{"compound": "LaY2Co4Ga2", "space_group": "C2/m", "system": "+0.75% uniaxial strain along [001]", "method": "PET-OMat-S (machine-learned potential)", "V/N [Å³ per atom]": 18.3}
{"compound": "C4H6N2S2Sn", "space_group": "Pmmn", "system": "at 1 GPa", "method": "r2SCAN+rVV10+SOC", "remark": "doubtful", "harmonic mean of the directional hole effective masses [m0]": 3.482}
{"compound": "Cl", "space_group": "C2/m", "method": "LDA", "calculated smallest valence-to-conduction band gap at the same k-point [eV]": 1.315}
{"compound": "Mg2Sc2O5", "space_group": "P63/mmc", "system": "-4.5% uniaxial strain along [1-100]", "method": "r2SCANh", "calculated bandgap [eV]": 4.18}
{"compound": "MnRuRhGe", "space_group": "F-43m", "method": "PBEsol", "magnetic moment [Bohr magnetons per atom]": 1.00}
{"compound": "MgCd3STe3", "space_group": "P3m1", "method": "PBE0", "calculated smallest valence-to-conduction band gap at the same k-point [eV]": 2.268}
{"compound": "Pb2CdSn2S5", "space_group": "R3m", "method": "SevenNet-0 (machine-learned potential)", "heat of formation [eV per atom]": -0.48}
{"compound": "Ru3Pt2NiAl2", "space_group": "P4/mmm", "system": "+1.8% shear strain between [001] and [110]", "method": "LDA", "mean density of states in a window of roughly ±0.2 eV centred on EF [states/eV per atom]": 0.956}
{"compound": "InAl4N2As3", "space_group": "R3m", "method": "r2SCAN", "V/N [Å³ per atom]": 18.4}
{"compound": "Sc2VAsO8", "space_group": "Amm2", "system": "+1.5% biaxial strain in the (001) plane", "method": "HSE06", "a-axis lattice constant [angstrom]": 6.745, "lattice parameter b [angstrom]": 5.692, "length of lattice vector c [angstrom]": 8.281, "theoretical density [g/cm^3]": 3.591, "mean NN distance [angstrom]": 1.748, "shortest center-to-vertex distance in the O coordination polyhedron [angstrom]": 1.649}
{"compound": "A15 V3Pt", "space_group": "Pm-3n", "method": "LDA", "mean density of states in a window of roughly ±0.2 eV centred on EF [states/eV per atom]": 1.488}
{"compound": "Mo6Co7 μ phase", "system": "+1.6% uniaxial strain along [0001]", "method": "r2SCAN", "mean density of states in a window of roughly ±0.4 eV centred on EF [states/eV per atom]": 1.098, "spin polarization ratio near the Fermi energy [%]": -22.09, "highest spin moment of any atom [μB]": 1.832, "strain energy Es [meV per atom]": 2.907, "uniaxial stress σ (positive in tension) [GPa]": 4.567}
{"compound": "CsKTl2Se4", "space_group": "I422", "system": "I422 order with 100% unlike pairs", "method": "r2SCANh", "calculated bandgap [eV]": 1.96}
{"compound": "HfZrTa6Ge4", "space_group": "Amm2", "method": "PBEsol", "mean density of states in a window of roughly ±0.4 eV centred on EF [states/eV per atom]": 0.412}
{"compound": "K2GaH5", "space_group": "P4/mmm", "method": "PET-OMat-S (machine-learned potential)", "softest optical mode frequency at q = 0 (negative if unstable) [cm-1]": -184.1}
{"compound": "GaAl7P2As6", "space_group": "Pm", "system": "-1% biaxial strain in the (100) plane", "method": "r2SCAN", "CBM effective mass [m0]": 0.33}
{"compound": "HfPd4Zn", "space_group": "F-43m", "method": "PBEsol", "softest optical mode frequency at q = 0 (negative if unstable) [cm-1]": -85.39}
{"compound": "KCrF6", "space_group": "R-3", "system": "spins parallel", "method": "LDA", "calculated bandgap [eV]": 0.00}
{"compound": "Pb3Cd2S4Se", "space_group": "R3m", "method": "PBEsol", "harmonic mean of the directional hole effective masses [m0]": 0.297}
{"compound": "AgPt7", "space_group": "R-3m", "system": "on the lattice of AgCu7", "method": "r2SCAN", "mean NN distance [angstrom]": 2.573, "avg. NN distance at the Pt site (12 neighbors) [angstrom]": 2.594}
{"compound": "FePd4Ni4", "space_group": "I4/mmm", "system": "+3% biaxial strain in the (110) plane", "method": "WC", "magnetic moment [Bohr magnetons per atom]": 0.79}
{"compound": "CH3N3O2S", "space_group": "P-1", "system": "+1% uniaxial strain along [001]", "method": "rVV10", "CBM effective mass [m0]": 4.59}
{"compound": "Mn5ZnGa4", "space_group": "P4/mmm", "method": "PBEsol+DMFT", "largest screened d-shell local moment in the paramagnetic phase [μB]": 2.675, "instantaneous d-shell moment (maximum over sites) [μB]": 3.038}
{"compound": "MgHgSn2As4", "space_group": "I-4", "method": "GAM", "calculated bandgap [eV]": 0.00}